DFT results

hybrid DFT (HSE06) gives a (011̄2) slab of Cr₂PbK₂O₈ (R3̄m, #166) (terminated by O over K, from the bulk band edges) a conduction band minimum below the vacuum level of 3.49 eV.

DFT (r2SCAN) gives a (110) slab of Ga₂BaB₂O₇ (Cmcm, #63) (terminated by O over GaO₂, from the bulk band edges) a conduction band minimum below the vacuum level of 2.01 eV.